Relaxed structures from a DFT study of Bi on Si's site next to C on Si's site in Si (Fd-3m)

They can include metastable forms and reference structures, such as a clean host or a free molecule. Learned potentials proposed many of the starting structures, and made any amorphous part.

A periodic cell (BiCSi214, charge -1), relaxed in HSE06:
216
Lattice="16.3327 0 0 0 0 16.3327 0 -16.3327 0" pbc="T T T"
Si 11.586 -15.66 0.673
Si 6.117 -15.644 0.688
Si 14.412 -13.036 0.688
Si 3.425 -12.908 0.712
Si 8.852 -12.932 0.682
Si 0.689 -10.216 0.688
Si 6.129 -10.203 0.69
Si 11.607 -10.245 0.685
Si 3.401 -7.481 0.682
Si 8.834 -7.499 0.684
Si 14.293 -7.489 0.681
Si 11.536 -4.797 0.671
Si 0.673 -4.747 0.673
Si 6.088 -4.726 0.685
Si 14.158 -2.175 0.725
Si 8.843 -2.04 0.681
Si 3.297 -1.921 0.688
C 1.121 -15.212 1.121
Si 15.99 -14.381 1.951
Si 10.222 -14.297 2.035
Si 7.5 -11.562 2.046
Si 13.001 -11.638 2.024
Si 10.229 -8.861 2.035
Si 15.658 -8.85 2.041
Si 4.771 -8.833 2.046
Si 2.036 -6.111 2.035
Si 7.471 -6.104 2.035
Si 12.933 -6.121 2.037
Si 10.211 -3.4 2.037
Si 4.695 -3.331 2.024
Si 7.483 -0.675 2.041
Si 1.952 -0.343 1.951
Si 4.785 -14.266 2.067
Si 2.067 -11.548 2.067
Si 15.644 -3.398 2.05
Si 12.935 -0.689 2.05
Si 14.412 -15.645 3.296
Si 0.688 -1.921 3.296
Si 8.852 -15.65 3.4
Si 3.425 -15.621 3.425
Si 0.712 -12.908 3.425
Si 6.148 -12.916 3.417
Si 11.595 -12.941 3.391
Si 3.417 -10.185 3.417
Si 8.862 -10.206 3.404
Si 14.302 -10.222 3.397
Si 0.683 -7.481 3.4
Si 6.127 -7.47 3.404
Si 11.575 -7.487 3.397
Si 8.846 -4.758 3.397
Si 14.298 -4.766 3.409
Si 3.392 -4.738 3.391
Si 6.111 -2.03 3.397
Si 11.567 -2.034 3.409
Si 13.002 -14.308 4.695
Si 2.025 -3.331 4.695
Si 2.067 -14.266 4.785
Si 7.5 -14.286 4.77
Si 4.773 -11.56 4.773
Si 10.227 -11.576 4.756
Si 15.666 -11.561 4.771
Si 12.936 -8.856 4.751
Si 2.046 -8.833 4.77
Si 7.491 -8.842 4.761
Si 4.757 -6.106 4.756
Si 10.207 -6.126 4.754
Si 15.654 -6.125 4.766
Si 7.477 -3.397 4.751
Si 12.932 -3.401 4.761
Si 4.772 -0.667 4.771
Si 10.208 -0.679 4.766
Si 15.657 -0.676 4.752
Si 0.689 -15.644 6.116
Si 6.129 -15.643 6.129
Si 11.607 -15.647 6.087
Si 3.417 -12.915 6.148
Si 8.862 -12.928 6.127
Si 14.302 -12.936 6.11
Si 0.69 -10.203 6.129
Si 6.132 -10.201 6.131
Si 11.577 -10.211 6.121
Si 3.405 -7.47 6.127
Si 8.849 -7.483 6.123
Si 14.296 -7.494 6.118
Si 6.122 -4.756 6.121
Si 11.568 -4.765 6.115
Si 0.686 -4.725 6.087
Si 3.397 -2.03 6.11
Si 8.839 -2.037 6.118
Si 14.297 -2.036 6.116
Si 4.771 -14.286 7.499
Si 10.229 -14.297 7.471
Si 15.658 -14.292 7.482
Si 2.046 -11.562 7.499
Si 7.491 -11.571 7.49
Si 12.936 -11.581 7.477
Si 10.209 -8.851 7.481
Si 15.655 -8.853 7.48
Si 4.761 -8.842 7.49
Si 2.036 -6.104 7.471
Si 7.482 -6.123 7.481
Si 12.927 -6.133 7.473
Si 4.752 -3.397 7.477
Si 10.2 -3.405 7.473
Si 15.653 -3.399 7.477
Si 2.041 -0.675 7.482
Si 7.48 -0.677 7.48
Si 12.934 -0.68 7.477
Si 14.293 -15.652 8.843
Si 8.834 -15.648 8.834
Si 11.575 -12.935 8.845
Si 8.849 -10.21 8.849
Si 14.296 -10.214 8.838
Si 0.685 -7.499 8.834
Si 6.123 -7.483 8.849
Si 11.569 -7.49 8.842
Si 3.397 -4.757 8.845
Si 8.843 -4.764 8.842
Si 14.291 -4.773 8.83
Si 0.681 -2.04 8.843
Si 6.119 -2.037 8.838
Si 11.56 -2.042 8.83
Si 3.401 -15.65 8.852
Si 0.683 -12.932 8.852
Si 6.127 -12.928 8.862
Si 3.405 -10.206 8.862
Si 2.035 -14.297 10.221
Si 7.471 -14.297 10.228
Si 12.933 -14.296 10.211
Si 4.757 -11.576 10.226
Si 10.207 -11.579 10.207
Si 15.654 -11.566 10.207
Si 2.036 -8.861 10.228
Si 7.482 -8.851 10.209
Si 12.927 -8.859 10.2
Si 15.648 -6.151 10.181
Si 4.754 -6.126 10.207
Si 10.202 -6.131 10.202
Si 2.037 -3.4 10.211
Si 7.473 -3.405 10.2
Si 12.92 -3.413 10.186
Si 4.767 -0.679 10.207
Si 10.182 -0.685 10.181
Si 15.652 -0.681 10.206
Si 11.536 -15.661 11.536
Si 0.672 -4.797 11.536
Si 14.278 -2.055 11.543
Si 0.673 -15.66 11.585
Si 6.088 -15.647 11.607
Si 3.392 -12.941 11.594
Si 8.846 -12.935 11.575
Si 14.298 -12.924 11.566
Si 0.686 -10.245 11.607
Si 6.122 -10.211 11.577
Si 11.568 -10.217 11.567
Si 3.397 -7.487 11.575
Si 8.843 -7.49 11.568
Si 14.291 -7.503 11.56
Si 6.116 -4.765 11.567
Si 11.562 -4.77 11.562
Si 3.409 -2.034 11.566
Si 8.83 -2.042 11.56
Si 10.211 -14.296 12.933
Si 15.644 -14.282 12.935
Si 7.477 -11.581 12.936
Si 12.932 -11.572 12.932
Si 4.752 -8.856 12.936
Si 10.2 -8.859 12.927
Si 15.653 -8.856 12.934
Si 2.037 -6.121 12.933
Si 7.473 -6.133 12.927
Si 12.92 -6.147 12.919
Si 15.623 -3.459 12.873
Si 4.761 -3.401 12.932
Si 10.186 -3.413 12.919
Si 2.051 -0.689 12.935
Si 7.477 -0.68 12.934
Si 12.874 -0.71 12.873
Si 4.695 -14.308 13.001
Si 2.025 -11.638 13.001
Si 14.158 -15.607 14.158
Si 0.725 -2.175 14.158
Si 8.843 -15.652 14.293
Si 6.111 -12.936 14.302
Si 11.567 -12.924 14.298
Si 3.397 -10.222 14.302
Si 8.838 -10.214 14.295
Si 14.297 -10.217 14.296
Si 0.681 -7.489 14.293
Si 6.119 -7.494 14.296
Si 11.56 -7.503 14.291
Si 3.409 -4.766 14.298
Si 8.83 -4.773 14.291
Si 14.278 -4.789 14.278
Si 11.544 -2.055 14.278
Si 6.116 -2.036 14.296
Si 3.297 -15.645 14.411
Si 0.688 -13.036 14.411
Si 12.935 -14.282 15.644
Si 10.182 -6.151 15.647
Si 12.874 -3.459 15.623
Si 2.051 -3.398 15.644
Si 7.483 -14.292 15.658
Si 4.772 -11.561 15.666
Si 10.207 -11.566 15.653
Si 15.657 -11.581 15.656
Si 2.041 -8.85 15.658
Si 7.48 -8.853 15.655
Si 12.934 -8.856 15.653
Si 4.767 -6.125 15.654
Si 15.652 -6.126 15.651
Si 7.477 -3.399 15.653
Si 4.752 -0.676 15.656
Si 10.206 -0.681 15.651
Bi 15.808 -0.525 15.807
Si 1.952 -14.381 15.99

A periodic cell (BiCSi214, charge +1), relaxed in HSE06:
216
Lattice="16.3327 0 0 0 0 16.3327 0 -16.3327 0" pbc="T T T"
Si 0.526 -15.542 0.57
Si 3.513 -2.196 0.57
Si 6.138 -15.656 0.684
Si 11.566 -15.652 0.681
Si 3.399 -12.917 0.684
Si 8.851 -12.928 0.684
Si 14.262 -12.908 0.678
Si 0.676 -10.203 0.682
Si 6.126 -10.204 0.684
Si 11.565 -10.199 0.682
Si 3.402 -7.489 0.681
Si 8.856 -7.49 0.682
Si 14.294 -7.477 0.688
Si 6.147 -4.793 0.678
Si 11.578 -4.76 0.688
Si 8.852 -2.046 0.682
Si 0.681 -4.699 0.77
Si 14.356 -2.041 0.77
Si 4.779 -14.276 2.024
Si 10.211 -14.293 2.044
Si 2.038 -11.559 2.045
Si 7.493 -11.561 2.042
Si 12.916 -11.557 2.047
Si 4.762 -8.844 2.044
Si 10.22 -8.834 2.047
Si 15.65 -8.844 2.046
Si 2.041 -6.13 2.042
Si 7.497 -6.139 2.047
Si 12.959 -6.096 2.047
Si 10.211 -3.405 2.046
Si 7.495 -0.684 2.045
Si 12.925 -0.681 2.042
Si 15.602 -14.257 2.059
Si 4.797 -3.453 2.059
Bi 1.908 -0.814 2.175
Si 15.795 -3.26 2.27
Si 8.852 -15.653 3.407
Si 14.356 -15.742 3.402
Si 11.595 -12.959 3.406
Si 0.682 -12.925 3.401
Si 6.133 -12.922 3.412
Si 3.401 -10.203 3.407
Si 8.855 -10.2 3.408
Si 14.289 -10.207 3.405
Si 0.675 -7.483 3.408
Si 6.096 -7.46 3.406
Si 11.588 -7.467 3.407
Si 8.848 -4.765 3.405
Si 3.313 -4.699 3.402
Si 14.323 -4.732 3.428
Si 6.129 -2.04 3.401
Si 11.572 -2.047 3.408
C 0.541 -2.18 3.541
Si 3.513 -15.542 3.557
Si 1.813 -3.26 4.621
Si 15.795 -0.909 4.621
Si 2.023 -14.257 4.814
Si 7.489 -14.295 4.767
Si 12.977 -14.342 4.76
Si 4.76 -11.566 4.767
Si 10.22 -11.583 4.763
Si 15.65 -11.57 4.766
Si 2.037 -8.844 4.766
Si 7.471 -8.835 4.763
Si 12.927 -8.849 4.767
Si 4.713 -6.077 4.76
Si 10.205 -6.128 4.767
Si 15.639 -6.136 4.777
Si 7.484 -3.405 4.766
Si 12.919 -3.416 4.777
Si 4.797 -0.698 4.814
Si 10.211 -0.685 4.766
Si 0.681 -15.742 6.06
Si 11.578 -15.66 6.121
Si 8.85 -12.932 6.126
Si 14.296 -12.944 6.12
Si 0.678 -10.207 6.126
Si 6.123 -10.205 6.126
Si 11.568 -10.214 6.125
Si 3.395 -7.477 6.121
Si 8.841 -7.486 6.125
Si 14.281 -7.496 6.134
Si 6.11 -4.759 6.12
Si 11.559 -4.773 6.134
Si 0.655 -4.732 6.093
Si 14.323 -2.067 6.093
Si 3.313 -2.041 6.06
Si 8.848 -2.044 6.126
Si 6.147 -15.649 6.154
Si 3.405 -12.908 6.154
Si 15.655 -14.342 7.438
Si 4.713 -3.399 7.438
Si 4.765 -14.29 7.496
Si 10.215 -14.295 7.483
Si 2.036 -11.557 7.5
Si 7.486 -11.568 7.485
Si 12.933 -11.577 7.482
Si 10.205 -8.85 7.486
Si 4.759 -8.84 7.483
Si 15.649 -8.849 7.488
Si 2.036 -6.096 7.457
Si 7.478 -6.121 7.482
Si 12.923 -6.131 7.492
Si 10.205 -3.406 7.489
Si 15.639 -3.416 7.497
Si 2.041 -0.681 7.491
Si 7.497 -0.686 7.5
Si 12.959 -0.686 7.457
Si 14.294 -15.66 8.837
Si 0.677 -12.959 8.821
Si 11.57 -12.932 8.846
Si 8.846 -10.209 8.848
Si 14.29 -10.214 8.847
Si 0.676 -7.467 8.828
Si 6.123 -7.485 8.846
Si 3.395 -4.76 8.837
Si 8.841 -4.764 8.847
Si 0.675 -2.047 8.843
Si 6.096 -2.045 8.821
Si 11.588 -2.046 8.828
Si 3.402 -15.652 8.85
Si 8.856 -15.654 8.851
Si 6.127 -12.927 8.85
Si 3.401 -10.199 8.851
Si 11.564 -7.491 8.852
Si 14.281 -4.773 8.857
Si 2.039 -14.293 10.205
Si 7.49 -14.292 10.207
Si 12.933 -14.295 10.201
Si 4.763 -11.565 10.207
Si 10.208 -11.57 10.207
Si 15.653 -11.583 10.196
Si 12.93 -8.85 10.211
Si 2.036 -8.834 10.195
Si 7.485 -8.846 10.207
Si 4.759 -6.122 10.201
Si 10.205 -6.125 10.211
Si 15.649 -6.128 10.21
Si 2.037 -3.405 10.205
Si 7.471 -3.402 10.196
Si 12.927 -3.406 10.21
Si 4.762 -0.683 10.205
Si 10.22 -0.686 10.195
Si 15.65 -0.685 10.205
Si 0.676 -15.653 11.564
Si 6.127 -15.656 11.565
Si 11.565 -15.654 11.56
Si 3.399 -12.928 11.565
Si 8.847 -12.93 11.569
Si 14.29 -12.932 11.565
Si 0.675 -10.2 11.561
Si 6.125 -10.208 11.569
Si 11.568 -10.209 11.57
Si 3.401 -7.49 11.56
Si 8.846 -7.487 11.57
Si 14.29 -7.486 11.575
Si 0.678 -4.765 11.568
Si 6.123 -4.765 11.565
Si 11.568 -4.764 11.575
Si 3.401 -2.046 11.564
Si 8.855 -2.047 11.561
Si 14.289 -2.044 11.568
Si 4.766 -14.289 12.924
Si 10.208 -14.292 12.926
Si 15.649 -14.295 12.927
Si 2.041 -11.561 12.922
Si 7.487 -11.568 12.929
Si 12.931 -11.568 12.929
Si 4.763 -8.846 12.926
Si 10.208 -8.846 12.931
Si 15.653 -8.835 12.944
Si 2.036 -6.139 12.918
Si 7.486 -6.124 12.929
Si 12.933 -6.121 12.938
Si 4.76 -3.406 12.927
Si 10.22 -3.402 12.944
Si 15.65 -3.405 12.931
Si 2.038 -0.684 12.92
Si 7.493 -0.681 12.922
Si 12.916 -0.686 12.918
Si 3.399 -15.656 14.277
Si 8.851 -15.656 14.289
Si 14.262 -15.649 14.269
Si 0.671 -12.922 14.283
Si 6.125 -12.929 14.29
Si 11.565 -12.927 14.288
Si 3.399 -10.204 14.289
Si 8.847 -10.208 14.291
Si 14.29 -10.205 14.293
Si 0.677 -7.46 14.319
Si 6.127 -7.489 14.288
Si 11.57 -7.485 14.293
Si 3.405 -4.793 14.269
Si 8.85 -4.765 14.293
Si 14.296 -4.759 14.305
Si 6.133 -2.051 14.283
Si 0.682 -2.04 14.286
Si 11.595 -2.045 14.319
Si 2.059 -14.276 15.637
Si 7.491 -14.289 15.65
Si 4.766 -11.563 15.65
Si 2.023 -3.453 15.618
Si 4.779 -0.663 15.637
Si 15.602 -0.699 15.618
Si 12.92 -14.29 15.651
Si 10.208 -11.565 15.653
Si 15.649 -11.566 15.656
Si 2.039 -8.844 15.654
Si 7.489 -8.846 15.653
Si 12.933 -8.84 15.656
Si 4.765 -6.135 15.651
Si 10.215 -6.122 15.656
Si 15.655 -6.077 15.703
Si 7.489 -3.406 15.656
Si 12.977 -3.399 15.702
Si 10.211 -0.683 15.654

A periodic cell (BiCSi214, charge +1), relaxed in HSE06:
216
Lattice="16.3327 0 0 0 0 16.3327 0 -16.3327 0" pbc="T T T"
Si 11.565 -15.653 0.679
Si 6.122 -15.646 0.686
Si 3.372 -12.961 0.707
Si 14.382 -12.994 0.68
Si 8.847 -12.928 0.683
Si 0.687 -10.21 0.686
Si 6.107 -10.226 0.685
Si 11.599 -10.233 0.685
Si 3.405 -7.486 0.683
Si 8.84 -7.493 0.686
Si 14.293 -7.49 0.685
Si 0.68 -4.768 0.679
Si 11.562 -4.771 0.69
Si 6.1 -4.734 0.685
Si 3.339 -1.951 0.68
Si 8.843 -2.039 0.685
C 0.821 -15.512 0.82
Si 14.181 -2.151 0.836
Si 15.882 -14.433 1.899
Si 1.9 -0.451 1.899
Si 10.21 -14.288 2.044
Si 7.489 -11.565 2.045
Si 12.981 -11.616 2.039
Si 10.223 -8.858 2.041
Si 4.767 -8.844 2.045
Si 15.658 -8.849 2.044
Si 2.045 -6.123 2.044
Si 7.475 -6.11 2.041
Si 12.935 -6.127 2.045
Si 4.717 -3.351 2.039
Si 10.206 -3.398 2.045
Si 7.484 -0.675 2.044
Si 4.776 -14.277 2.055
Si 2.056 -11.557 2.055
Si 15.671 -3.436 2.092
Si 12.897 -0.662 2.092
Si 14.382 -15.652 3.338
Si 0.681 -1.951 3.338
Si 3.372 -15.625 3.371
Si 8.847 -15.649 3.405
Si 0.707 -12.961 3.371
Si 6.136 -12.92 3.413
Si 11.584 -12.934 3.398
Si 3.413 -10.197 3.413
Si 8.854 -10.207 3.404
Si 14.3 -10.216 3.4
Si 0.684 -7.486 3.405
Si 6.126 -7.479 3.404
Si 11.572 -7.488 3.405
Si 8.844 -4.761 3.405
Si 14.289 -4.785 3.432
Si 3.399 -4.748 3.398
Si 6.116 -2.033 3.4
Si 11.548 -2.044 3.432
Si 12.981 -14.294 4.717
Si 15.659 -11.597 4.735
Si 2.039 -3.351 4.717
Si 4.736 -0.674 4.736
Si 2.056 -14.277 4.775
Si 7.489 -14.287 4.767
Si 4.771 -11.562 4.771
Si 10.217 -11.571 4.761
Si 12.935 -8.853 4.761
Si 2.046 -8.844 4.767
Si 7.49 -8.843 4.764
Si 4.761 -6.116 4.761
Si 10.208 -6.125 4.763
Si 15.659 -6.135 4.778
Si 7.48 -3.397 4.761
Si 12.93 -3.403 4.774
Si 10.197 -0.674 4.778
Si 15.653 -0.68 4.769
Si 0.687 -15.646 6.122
Si 6.107 -15.647 6.107
Si 11.599 -15.648 6.099
Si 3.413 -12.92 6.135
Si 8.854 -12.929 6.126
Si 14.3 -12.933 6.116
Si 0.686 -10.226 6.107
Si 6.131 -10.202 6.13
Si 11.572 -10.208 6.124
Si 3.404 -7.479 6.126
Si 8.849 -7.484 6.126
Si 14.294 -7.494 6.129
Si 6.125 -4.761 6.124
Si 11.567 -4.766 6.129
Si 0.685 -4.734 6.099
Si 3.4 -2.033 6.116
Si 8.839 -2.039 6.129
Si 14.292 -2.041 6.128
Si 4.767 -14.287 7.489
Si 10.223 -14.291 7.474
Si 15.658 -14.288 7.483
Si 2.046 -11.565 7.489
Si 7.49 -11.568 7.489
Si 12.935 -11.571 7.479
Si 15.659 -8.858 7.474
Si 4.765 -8.843 7.489
Si 10.21 -8.847 7.486
Si 2.042 -6.11 7.474
Si 7.486 -6.123 7.486
Si 12.932 -6.128 7.486
Si 4.762 -3.397 7.479
Si 10.205 -3.401 7.486
Si 15.656 -3.4 7.483
Si 2.045 -0.675 7.483
Si 7.475 -0.674 7.474
Si 12.933 -0.677 7.483
Si 3.405 -15.649 8.846
Si 8.84 -15.646 8.839
Si 14.293 -15.647 8.842
Si 0.684 -12.928 8.846
Si 11.572 -12.928 8.844
Si 8.849 -10.206 8.848
Si 14.294 -10.203 8.838
Si 0.687 -7.493 8.839
Si 6.127 -7.484 8.848
Si 11.57 -7.485 8.847
Si 3.405 -4.761 8.844
Si 8.848 -4.763 8.847
Si 14.295 -4.765 8.843
Si 0.686 -2.039 8.842
Si 6.129 -2.039 8.838
Si 11.568 -2.037 8.843
Si 6.126 -12.929 8.853
Si 3.404 -10.207 8.853
Si 2.045 -14.288 10.209
Si 7.475 -14.291 10.223
Si 12.935 -14.287 10.205
Si 4.761 -11.571 10.216
Si 10.208 -11.569 10.208
Si 15.659 -11.554 10.197
Si 2.042 -8.858 10.223
Si 7.486 -8.847 10.209
Si 12.932 -8.847 10.205
Si 4.764 -6.125 10.208
Si 10.208 -6.125 10.207
Si 15.654 -6.131 10.201
Si 2.046 -3.398 10.205
Si 7.486 -3.401 10.205
Si 12.929 -3.404 10.203
Si 4.779 -0.674 10.197
Si 10.201 -0.679 10.201
Si 15.656 -0.676 10.199
Si 14.289 -12.9 11.547
Si 3.433 -2.043 11.547
Si 0.68 -15.653 11.565
Si 6.1 -15.648 11.598
Si 11.562 -15.642 11.561
Si 3.399 -12.934 11.584
Si 8.844 -12.928 11.571
Si 0.685 -10.233 11.598
Si 6.125 -10.208 11.571
Si 11.567 -10.204 11.567
Si 3.405 -7.488 11.571
Si 8.848 -7.485 11.569
Si 14.295 -7.489 11.568
Si 0.691 -4.771 11.561
Si 6.129 -4.766 11.567
Si 11.569 -4.763 11.569
Si 8.844 -2.037 11.568
Si 14.296 -2.037 11.556
Si 10.206 -14.287 12.934
Si 15.671 -14.24 12.897
Si 7.48 -11.571 12.935
Si 12.93 -11.558 12.929
Si 4.762 -8.853 12.935
Si 10.205 -8.847 12.931
Si 15.656 -8.849 12.932
Si 2.046 -6.127 12.934
Si 7.486 -6.128 12.931
Si 12.929 -6.129 12.928
Si 4.775 -3.403 12.929
Si 10.203 -3.404 12.928
Si 15.635 -3.417 12.915
Si 2.093 -0.662 12.896
Si 7.484 -0.677 12.932
Si 12.916 -0.698 12.915
Si 4.717 -14.294 12.981
Si 2.039 -11.616 12.981
Si 14.182 -15.497 14.181
Si 0.836 -2.151 14.181
Si 8.843 -15.647 14.293
Si 6.116 -12.933 14.299
Si 11.548 -12.9 14.289
Si 3.4 -10.216 14.299
Si 8.839 -10.203 14.293
Si 14.292 -10.204 14.292
Si 0.686 -7.49 14.293
Si 6.129 -7.494 14.293
Si 11.568 -7.489 14.295
Si 3.433 -4.785 14.289
Si 8.844 -4.765 14.295
Si 14.296 -4.776 14.295
Si 6.129 -2.041 14.292
Si 11.556 -2.037 14.295
Si 3.339 -15.652 14.381
Si 0.681 -12.994 14.381
Si 12.916 -3.417 15.635
Si 7.484 -14.288 15.657
Si 12.897 -14.24 15.671
Si 4.736 -11.597 15.658
Si 10.197 -11.554 15.658
Si 15.653 -11.563 15.653
Si 7.474 -8.858 15.658
Si 2.045 -8.849 15.657
Si 12.933 -8.849 15.655
Si 4.779 -6.135 15.658
Si 10.201 -6.131 15.653
Si 15.656 -6.134 15.656
Si 2.093 -3.436 15.67
Si 7.484 -3.4 15.655
Si 4.77 -0.68 15.653
Si 10.199 -0.676 15.656
Bi 15.787 -0.546 15.786
Si 1.9 -14.433 15.881

A periodic cell (BiCSi214, net moment 1 μB), relaxed in HSE06:
216
Lattice="16.3327 0 0 0 0 16.3327 0 -16.3327 0" pbc="T T T"
Si 11.577 -15.656 0.676
Si 6.122 -15.644 0.688
Si 14.399 -13.014 0.683
Si 3.406 -12.926 0.714
Si 8.851 -12.929 0.683
Si 0.689 -10.211 0.688
Si 6.12 -10.213 0.689
Si 11.604 -10.239 0.685
Si 3.404 -7.482 0.683
Si 8.836 -7.497 0.685
Si 14.294 -7.488 0.683
Si 0.677 -4.755 0.676
Si 11.546 -4.786 0.679
Si 6.094 -4.729 0.685
Si 8.845 -2.039 0.683
Si 3.319 -1.934 0.683
Si 14.167 -2.166 0.767
C 0.982 -15.351 0.982
Si 15.937 -14.397 1.935
Si 1.936 -0.396 1.935
Si 10.217 -14.293 2.039
Si 7.497 -11.562 2.046
Si 12.992 -11.627 2.031
Si 10.227 -8.859 2.038
Si 4.771 -8.836 2.046
Si 15.658 -8.848 2.043
Si 2.04 -6.116 2.039
Si 7.474 -6.105 2.038
Si 12.935 -6.122 2.041
Si 10.21 -3.398 2.041
Si 4.706 -3.34 2.031
Si 7.485 -0.674 2.043
Si 4.786 -14.268 2.064
Si 2.065 -11.547 2.064
Si 15.655 -3.412 2.066
Si 12.921 -0.677 2.066
Si 14.399 -15.649 3.318
Si 0.683 -1.934 3.318
Si 3.406 -15.618 3.406
Si 8.851 -15.649 3.403
Si 0.714 -12.926 3.406
Si 6.146 -12.915 3.418
Si 11.59 -12.937 3.395
Si 3.418 -10.187 3.418
Si 8.86 -10.205 3.405
Si 14.301 -10.219 3.398
Si 0.684 -7.482 3.403
Si 6.128 -7.473 3.405
Si 11.575 -7.486 3.4
Si 8.846 -4.758 3.4
Si 14.296 -4.773 3.419
Si 3.395 -4.743 3.395
Si 6.114 -2.031 3.398
Si 11.56 -2.037 3.419
Si 12.992 -14.301 4.705
Si 2.032 -3.34 4.705
Si 2.064 -14.268 4.786
Si 7.497 -14.286 4.77
Si 4.774 -11.559 4.773
Si 10.223 -11.573 4.759
Si 15.663 -11.576 4.756
Si 12.936 -8.854 4.756
Si 2.047 -8.836 4.77
Si 7.492 -8.841 4.763
Si 4.76 -6.11 4.759
Si 10.208 -6.124 4.758
Si 15.656 -6.129 4.772
Si 7.479 -3.397 4.756
Si 12.932 -3.401 4.767
Si 4.757 -0.67 4.756
Si 10.204 -0.676 4.772
Si 15.656 -0.677 4.763
Si 0.689 -15.644 6.121
Si 6.12 -15.643 6.119
Si 11.604 -15.647 6.093
Si 3.418 -12.915 6.145
Si 8.86 -12.927 6.128
Si 14.301 -12.934 6.114
Si 0.689 -10.213 6.119
Si 6.133 -10.2 6.132
Si 11.575 -10.209 6.123
Si 3.405 -7.473 6.128
Si 8.85 -7.483 6.125
Si 14.296 -7.494 6.123
Si 6.124 -4.757 6.123
Si 11.568 -4.765 6.121
Si 0.685 -4.729 6.093
Si 3.398 -2.031 6.114
Si 8.839 -2.037 6.123
Si 14.294 -2.038 6.123
Si 4.771 -14.286 7.496
Si 10.227 -14.294 7.474
Si 15.658 -14.289 7.484
Si 2.047 -11.562 7.496
Si 7.492 -11.569 7.491
Si 12.936 -11.576 7.478
Si 15.657 -8.855 7.477
Si 4.764 -8.841 7.491
Si 10.21 -8.848 7.484
Si 2.039 -6.105 7.474
Si 7.484 -6.122 7.484
Si 12.93 -6.13 7.479
Si 4.757 -3.397 7.478
Si 10.203 -3.403 7.479
Si 15.655 -3.399 7.481
Si 2.044 -0.674 7.484
Si 7.477 -0.676 7.477
Si 12.934 -0.678 7.481
Si 8.836 -15.647 8.835
Si 14.294 -15.649 8.844
Si 11.575 -12.932 8.846
Si 8.85 -10.207 8.85
Si 14.296 -10.209 8.838
Si 0.686 -7.497 8.835
Si 6.125 -7.483 8.85
Si 11.57 -7.487 8.845
Si 3.401 -4.758 8.846
Si 8.845 -4.763 8.845
Si 14.293 -4.769 8.836
Si 0.683 -2.039 8.844
Si 6.124 -2.037 8.838
Si 11.563 -2.04 8.836
Si 3.404 -15.649 8.85
Si 0.684 -12.929 8.85
Si 6.128 -12.927 8.86
Si 3.405 -10.205 8.859
Si 2.04 -14.293 10.216
Si 7.474 -14.294 10.227
Si 12.935 -14.291 10.21
Si 4.76 -11.573 10.223
Si 10.208 -11.574 10.208
Si 15.656 -11.56 10.203
Si 2.039 -8.859 10.227
Si 12.93 -8.854 10.202
Si 7.484 -8.848 10.21
Si 4.759 -6.124 10.208
Si 10.205 -6.128 10.204
Si 15.651 -6.143 10.189
Si 2.041 -3.398 10.21
Si 7.479 -3.403 10.202
Si 12.923 -3.409 10.193
Si 4.773 -0.676 10.203
Si 10.189 -0.682 10.189
Si 15.654 -0.679 10.204
Si 11.546 -15.654 11.546
Si 0.679 -4.787 11.546
Si 14.285 -2.047 11.548
Si 0.677 -15.656 11.577
Si 6.094 -15.647 11.603
Si 3.395 -12.937 11.589
Si 8.846 -12.932 11.574
Si 14.296 -12.913 11.559
Si 0.685 -10.239 11.603
Si 6.124 -10.209 11.575
Si 11.568 -10.211 11.567
Si 3.401 -7.486 11.574
Si 8.845 -7.487 11.569
Si 14.293 -7.497 11.563
Si 6.122 -4.765 11.567
Si 11.566 -4.767 11.565
Si 3.42 -2.037 11.559
Si 8.836 -2.04 11.563
Si 10.21 -14.292 12.934
Si 15.655 -14.266 12.92
Si 7.479 -11.576 12.936
Si 12.932 -11.566 12.931
Si 4.757 -8.854 12.935
Si 10.203 -8.854 12.929
Si 15.655 -8.851 12.933
Si 2.041 -6.122 12.934
Si 7.479 -6.13 12.929
Si 12.923 -6.139 12.923
Si 4.767 -3.401 12.931
Si 10.193 -3.409 12.923
Si 15.628 -3.443 12.889
Si 2.067 -0.677 12.92
Si 7.481 -0.678 12.933
Si 12.89 -0.705 12.889
Si 4.706 -14.301 12.992
Si 2.032 -11.627 12.992
Si 14.167 -15.565 14.166
Si 0.768 -2.166 14.166
Si 8.845 -15.649 14.293
Si 6.114 -12.934 14.301
Si 11.56 -12.913 14.295
Si 3.398 -10.219 14.301
Si 8.839 -10.209 14.295
Si 14.294 -10.209 14.294
Si 0.683 -7.488 14.293
Si 6.124 -7.494 14.295
Si 11.563 -7.497 14.293
Si 3.42 -4.773 14.295
Si 8.836 -4.769 14.293
Si 14.285 -4.784 14.285
Si 6.124 -2.038 14.294
Si 11.549 -2.047 14.285
Si 3.319 -15.649 14.399
Si 0.683 -13.014 14.399
Si 12.89 -3.443 15.627
Si 7.485 -14.289 15.658
Si 12.921 -14.266 15.655
Si 4.757 -11.576 15.662
Si 10.204 -11.56 15.656
Si 15.656 -11.569 15.655
Si 7.477 -8.855 15.656
Si 12.934 -8.851 15.654
Si 2.044 -8.848 15.658
Si 4.773 -6.129 15.656
Si 10.189 -6.143 15.65
Si 15.654 -6.128 15.653
Si 2.067 -3.412 15.655
Si 7.481 -3.399 15.654
Si 4.764 -0.677 15.655
Si 10.205 -0.679 15.653
Bi 15.803 -0.53 15.802
Si 1.936 -14.397 15.937
